Computed values

trigonal Cd₄SeTe₃ (P3m1), lattice parameters set to Cd₄STe₃ values / r2SCAN / G_VRH: 13.24 GPa / Young's modulus E in the Hill approximation: 36.37 GPa / single-crystal elastic constant C11: 66.33 GPa / single-crystal elastic constant C12: 41.32 GPa / single-crystal elastic constant C13: 34.62 GPa
cubic CsVN₂ (Fd-3m) / PET-MAD-S 1.6 (machine-learned potential) / G_VRH: 49.59 GPa / Young's modulus E in the Hill approximation: 128.9 GPa / single-crystal elastic constant C11: 147.7 GPa / single-crystal elastic constant C12: 87.35 GPa / single-crystal elastic constant C44: 69.18 GPa / isotropic Poisson ratio (VRH): 0.300
tetragonal Cs₂TeO₂F₄ (I4/mmm) / SevenNet-l3i5 (machine-learned potential) (remark: doubtful: the cell's symmetry or starting geometry may have kept it from a lower structure) / G_VRH: 5.03 GPa / Young's modulus E in the Hill approximation: 13.44 GPa
In3AlB8 (P6/mmm) / PET-MAD-S 1.6 (machine-learned potential) / G_VRH: 92.45 GPa / Young's modulus E in the Hill approximation: 230.6 GPa / single-crystal elastic constant C11: 448.9 GPa / single-crystal elastic constant C12: 95.33 GPa / single-crystal elastic constant C13: 51.80 GPa / single-crystal elastic constant C33: 194.8 GPa
tetragonal MgCdS₂ (P-4m2), lattice parameters set to MgCdSe₂ values / PBEsol / G_VRH: 19.94 GPa / Young's modulus E in the Hill approximation: 49.28 GPa / single-crystal elastic constant C11: 62.69 GPa / single-crystal elastic constant C12: 9.11 GPa / single-crystal elastic constant C13: 22.34 GPa
monoclinic Sc₆SiTe₄S (C2/m) / PET-MAD-S 1.6 (machine-learned potential) / G_VRH: 36.93 GPa / Young's modulus E in the Hill approximation: 92.18 GPa / isotropic Poisson ratio (VRH): 0.248 / vL (polycrystal): 4.722 km/s / speed of sound (shear waves, polycrystal): 2.734 km/s / elastic Debye temperature θD: 315.2 K
RbKTiCl6 (I-4) / r2SCAN / G_VRH: 8.21 GPa / Young's modulus E in the Hill approximation: 20.94 GPa / single-crystal elastic constant C11: 28.06 GPa / single-crystal elastic constant C12: 6.89 GPa / single-crystal elastic constant C13: 11.74 GPa
orthorhombic Cu₅RuAl₆ (Cmmm) / PET-OMat-S (machine-learned potential) / G_VRH: 43.37 GPa / Young's modulus E in the Hill approximation: 117.2 GPa / isotropic Poisson ratio (VRH): 0.351 / vL (polycrystal): 5.594 km/s / speed of sound (shear waves, polycrystal): 2.679 km/s / elastic Debye temperature θD: 378.6 K